First-principles data

Within r²SCAN, Si2 Ta1 Ti2 (#127) is found to have an average Bader charge of Ti of 1.25 e, an average Bader charge of Ta of 0.32 e and an average Bader charge of Si of -1.41 e.

Ag3 In9 Sr1 (#12) was studied in r²SCAN, where its PDOS(E_F) of strontium 4d orbitals per eV per atom of Sr equals 0.31, its PDOS(E_F) of silver 4d orbitals per eV per atom of Ag equals 0.054, its PDOS(E_F) of indium 5s orbitals per eV per atom of In equals 0.15 and its PDOS(E_F) of indium 5p orbitals per eV per atom of In equals 0.29.

Within r²SCAN, B2 Ga1 Ni5 Zn2 (#127) is found to have an absorption cross section per unit volume of a small sphere in water from 400 to 700 nm of 24 μm²/μm³ and an absorption cross section per unit volume of a small sphere in water from 700 to 1350 nm of 5.3 μm²/μm³.

Ca1 Mg1 Pd1 (#189) was studied in r²SCAN, where its V_zz(Ca) equals -0.90 ×10²¹ V/m², its η of the EFG at Ca equals 0.02, its unsigned quadrupole coupling constant (QCC) of Ca equals 0.887 MHz, its highest-frequency Ca NQR line equals 0.190 MHz, its V_zz(Mg) equals -0.63 ×10²¹ V/m² and its η of the EFG at Mg equals 0.74.

Al1 Co2 Mg2 (#71) was studied in r²SCAN, where its net magnetic moment μ equals 0.0 μ_B/atom.

B4 Os1 Yb1 (#55) was studied in r²SCAN, where its density of states at the Fermi level equals 0.38 per eV per atom.

Ba1 F6 Te1 (#14) was studied in r²SCAN, where its band gap E_g neglecting spin-orbit coupling (r2SCAN) equals 5.72 eV.

RaPbI4 (C2/m) was studied in r²SCAN shifted to the HSE06 gap + SOC, where its RI at 589 nm (vibration direction 19° from a) equals 2.26, its refractive index at 589 nm at 14° to the c axis equals 2.33 and its RI at 589 nm (along b) equals 2.40.